ZnFeScO4 (space group P4122); r2SCAN+U; volumetric mass density: 4.84 g cm⁻³